La4ZnAl3 (Amm2, #38) | DFT-r2SCAN | cell volume per atom: 29 A^3/atom
indium monoiodide (Pm-3m, #221) | HSEsol | calculated direct band gap: 1.41 eV | calculated electronic band gap E_g with SOC included: 0.66 eV | mass density: 5.72 g/cc | E_hull (compound itself excluded from the hull): 59 meV per atom; vs measured: InI (Cmcm): density 5.3 g/cm³